Calculations on Zn3SbI3 (Pm) with DFT (PBEsol) yield an a of 7.128 Å, a length of lattice vector b of 4.363 Å and a c of 7.461 Å.

Calculations on substitutional Se on the O site (site 2 of 2) in monoclinic gold(III) phosphate (#15) (4.17% Se) with DFT (PBEsol) yield an a of 7.514 Å, a length of lattice vector b of 6.468 Å, a c of 7.630 Å, an average distance from the dopant atom to the nearest neighboring atom of 2.198 Å and a volumetric strain based on volume per atom of 5.148 %.

With r2SCAN+SOC, we obtain for substitutional Ag on the Mg site (site 1 of 3) in monoclinic K₂Mg₃SiP₄ (#5) (1 in 9) a calculated largest gap near EF of 1.434 eV and a calculated HOMO-LUMO gap of 0.000 eV.

With r2SCAN meta-GGA, we obtain for a sheet of BiSbTe₂Se an E_vac − E_CBM of 4.60 eV.

Calculations on a neutral O vacancy (site 3 of 3) in Hf3ZrO8 (C2/m) (36-atom cell, from the pure elements) with r2SCAN+rVV10 (remark: doubtful: it includes the strain energy of another functional's geometry) yield a formation enthalpy of 7.37 eV.

Calculations on trigonal MgBe₂P₂ (#164) with r2SCAN meta-GGA yield an E_form of -0.58 eV/atom.

Calculations on monoclinic Sn₂BiSb₃Te₈ (#8) with B3PW91 yield a calculated largest gap near EF of 0.992 eV and a calculated HOMO-LUMO gap of 0.992 eV.

Calculations on a sheet of VPdTe4 (Cm) (1 layer) with HSE06+D3(BJ) yield a magnetization M of 0.18 μ_B/atom.